Computed values

At the DFT-r2SCAN level, Zn₂HgTe₃ (space group P3m1) shows an average electron effective mass of 0.06 m₀. At the DFT-PBEsol level, a neutral Ni vacancy (14-fold site) in YFe4Ni8 (space group C2/m) (26-atom cell) (remark: doubtful: it relaxed to a cell whose proportions differ from the given one's by over 8%) shows a mean density of states in a window of roughly ±0.4 eV centred on EF of 1.085 states/eV per atom, a spin polarization P close to the Fermi level of -43.10 %, a total spin moment per cell of 26.27 μ_B and a maximum local spin moment of 2.408 μ_B. At the MACE-MPA-0 (machine-learned potential) level, the point defect V(Ti)⁰ (6-fold site) in PtTi₃C₂ (space group P6₃/mmc) (48-atom supercell, referenced to the pure elements) shows a ΔEf of 6.2 eV. According to MS0, the (100) facet of SnPbSe₂ (space group P4/nmm) (film thickness 4.4 Å) has an EA of 3.4 eV. According to revTPSS, the point defect Sc(Ti) in Ir₆Ti₂B (space group Fm3̄m) (on 1 of 8 sublattice sites) has a mean density of states in a window of roughly ±0.4 eV centred on EF of 0.356 states/eV per atom. At the DFT-HSE06 level, Pb₇CaSe₈ (space group P4/mmm) (distant dopant pair) (remark: doubtful: it includes the strain energy of another functional's geometry) shows a defect–defect interaction energy (negative if attractive) of -0.035 eV. At the DFT-r2SCAN level, the (110) surface of ThRhSb (space group F-43m) (9.4 Å film) shows a valence band maximum below the vacuum level of 3.6 eV. At the DFT-PBEsol level, SnAu (space group Pnma) shows a mean density of states in a window of roughly ±0.2 eV centred on EF of 0.443 states/eV per atom. At the HISS level, a neutral Ag vacancy in Sr3Ag2 (space group R-3) (30-atom cell) shows a mean density of states in a window of roughly ±0.4 eV centred on EF of 0.636 states/eV per atom. At the DFT (LDA) level, TiAlSiN (space group P6₃mc) (remark: doubtful: it includes the strain energy of another functional's geometry) shows a ΔEf of -0.7 eV atom⁻¹. According to mTASK, the (001) facet of GeSi₅ (space group P2/c) (film thickness: 12.3 Å, termination: H) (remark: doubtful: the cells may differ in a second way, such as a distortion that only some of them made, so their differences needn't come from the stated change) has a valence band maximum below the vacuum level of 5.2 eV. At the DFT-r2SCAN level, Hg₂CuBS₄ (space group I4̄) shows a ΔEf of -0.3 eV atom⁻¹. According to OFR2, the point defect V(N)⁰ (site 2 of 6) in Zr₄Hf₃CN₆ (space group P1) (28-atom supercell, referenced to the pure elements) (remark: doubtful: it includes the strain energy of another functional's geometry) has a ΔEf of 3.5 eV. At the DFT-r2SCAN level, CmPd3 (space group Pm-3m) (remark: not the ground state; doubtful: it includes the strain energy of another functional's geometry) shows a ΔEf of -0.8 eV atom⁻¹. At the MS0 level, Sr3IrO6 (space group C2/m) (remark: doubtful: it includes the strain energy of another functional's geometry) shows a ΔEf of -2.2 eV atom⁻¹. According to DFT-HSE06, Ga substituting for Ge (site 2 of 2) in BeZnGe2N4 (space group I-4) (1 in 10) (remark: doubtful: it includes the strain energy of another functional's geometry) has a substitutional energy of 1.9 eV.